According to GGA-PBEsol, oxygen-site nitrogen (N_O) in hexagonal CuO (copper oxide) (#186) (substitution level 1/18) has a substitution energy of 2.4 eV.
At the GGA-PBE level, a substitutional nitrogen atom (N_Si) in Si (substitution level 1/54) shows a substitution energy of 1.5 eV.
At the GGA-PBEsol level, oxygen-site hydrogen (H_O) in tetragonal Ca1 O4 Se1 (#88) (substitution level 1/16) shows a substitution energy of 3.2 eV.
According to GGA-PBE, sulfur-site phosphorus (P_S) in rhombohedral MnS (manganese sulfide) (#166) (substitution level 1/14) (remark: doubtful: it includes the strain energy of another functional's geometry) has a substitution energy of 1.8 eV.
According to PET-OMAD-S (machine-learned potential), tantalum-site vanadium in anti-CdI2-type Ta2C (substitution level 1/18) has a substitution energy of 0.4 eV.
At the RPBE level, tin-site antimony (Sb_Sn) (site 2 of 2) in rhombohedral ordered Mg0.5Zn0.5SnO3 (#146) (substitution level 1/8) (remark: doubtful: it includes the strain energy of another functional's geometry) shows a substitution energy of 1.7 eV.
According to r2SCAN meta-GGA, Al substituting for Ge (4-fold site) in γ-Ge3N4 (Fd-3m) (1 in 12) (remark: doubtful: it includes the strain energy of another functional's geometry) has a substitution energy of -1.1 eV.
According to GGA-PBEsol, I substituting for Te (site 3 of 3) in a sheet of Hf2Te3S3 (under +1% of biaxial strain in its plane, 1 in 12) (remark: doubtful) has a substitution energy of -0.2 eV.
At the r2SCAN meta-GGA level, aluminum-site tin (Sn_Al) (site 1 of 3) in orthorhombic Al3 As1 N1 P1 (#44) (substitution level 1/15) shows a substitution energy of 2.3 eV.
According to MACE-MPA-0+D3(BJ) (machine-learned potential), selenium-site chlorine (Cl_Se) in rhombohedral ordered InSe0.5S0.5 (#160) (substitution level 1/7) has a substitution energy of -0.7 eV.
According to r2SCAN meta-GGA, aluminum-site silicon (Si_Al) in gamma-TiAl (#123) (substitution level 1/16) has a substitution energy of -0.3 eV.
According to r2SCAN meta-GGA, Se substituting for Te in HgTe (P3221) (1 in 12) has a substitution energy of -0.1 eV.
According to PBE+D3(BJ), selenium-site antimony (Sb_Se) in beta-AuSe (substitution level 1/18) has a substitution energy of 0.2 eV.
At the r2SCAN+rVV10 level, silicon-site gallium (Ga_Si) in tetragonal ThRh2Si2 (thorium rhodium silicide) (#139) (substitution level 1/10) shows a substitution energy of 0.6 eV.
At the SevenNet-l3i5 (machine-learned potential) level, phosphorus-site sulfur (S_P) (next to 3 Ta and 3 W) in trigonal TaWMoP3 (tantalum tungsten molybdenum phosphide) (#156) (substitution level 1/12) shows a substitution energy of 0.6 eV.
At the GGA-PBEsol level, molybdenum-site tantalum (Ta_Mo) in cubic intermetallic MoRu2Al (#225) (substitution level 1/8) shows a substitution energy of -1.7 eV.
At the GGA-PBEsol level, tantalum-site molybdenum (Mo_Ta) (next to 3 C) in trigonal C1 N1 Ta4 (#164) (substitution level 1/16) shows a substitution energy of 0.8 eV.
According to vdW-DF-cx, tantalum-site titanium (Ti_Ta) in orthorhombic TaIrO4 (tantalum iridium oxide) (#31) (substitution level 1/4) has a substitution energy of -1.6 eV.
According to PBE+D3(BJ), Sb substituting for Sn in Sn2GeSiO8 (Cmmm) (1 in 4) (remark: doubtful: it includes the strain energy of another functional's geometry) has a substitution energy of 2.0 eV.
At the GGA-PBE level, tin-site aluminum (Al_Sn) in cubic ordered Sn0.125Si0.375Ge0.5 (#215) (substitution level 1/4) (remark: doubtful: it includes the strain energy of another functional's geometry) shows a substitution energy of -0.1 eV.
According to AM05, Ge substituting for Al (site 1 of 2) in Al4C3 (C2/m) (under +1.2% of biaxial strain in the (11-20) plane, 1 in 16) (remark: doubtful: it includes the strain energy of another functional's geometry) has a substitution energy of 2.1 eV.
According to GGA-PBE, titanium-site zirconium (Zr_Ti) (site 2 of 3) in monoclinic ordered TiGe0.25Si1.75 (#5) (substitution level 1/8) has a substitution energy of 0.1 eV.
According to RPBE, silicon-site phosphorus (P_Si) (site 10 of 11) in orthorhombic ordered Ge0.0625Si0.9375 (#38) (substitution level 1/30) (remark: doubtful: it includes the strain energy of another functional's geometry) has a substitution energy of 0.4 eV.
According to PBE+D3(BJ), manganese-site lead (Pb_Mn) in rhombohedral MnBi2Te4 (manganese bismuth telluride) (#166) (substitution level 1/4) has a substitution energy of -0.3 eV.
According to GGA-PBE, copper-site zinc (Zn_Cu) in rhombohedral InCu3O2 (indium copper oxide) (#166) (substitution level 1/12) has a substitution energy of 0.1 eV.
At the DFT-LDA level, Ti substituting for La (site 2 of 2) in cubic La2O3 (Ia-3) (1 in 16) (remark: doubtful: it includes the strain energy of another functional's geometry) shows a substitution energy of 2.6 eV.
According to r2SCAN meta-GGA, potassium-site cesium (Cs_K) in trigonal B2 K3 Nb3 O12 (#157) (substitution level 1/6) has a substitution energy of 0.5 eV.
According to PBE+D3(BJ), sulfur-site iodine (I_S) in sulphotsumoite (Bi3Te2S) (substitution level 1/6) has a substitution energy of 0.1 eV.
According to GGA-PBEsol, bismuth-site lead (Pb_Bi) in cubic intermetallic Ba4Bi3 (#220) (substitution level 1/12) has a substitution energy of 1.1 eV.
At the PW91 level, selenium-site antimony (Sb_Se) in trigonal Ge2 Se1 Sn1 Te2 (#156) (substitution level 1/4) (remark: doubtful: it includes the strain energy of another functional's geometry) shows a substitution energy of 1.2 eV.
According to PBE+D3(BJ), cadmium-site gallium (Ga_Cd) in tetragonal CdAs2 (cadmium arsenide) (#98) (substitution level 1/8) (remark: doubtful: it includes the strain energy of another functional's geometry) has a substitution energy of 0.2 eV.
At the GGA-PBE level, As substituting for Te (site 2 of 2) in Ga2OSTe (Imm2) (1 in 6) (remark: doubtful: it includes the strain energy of another functional's geometry) shows a substitution energy of 1.2 eV.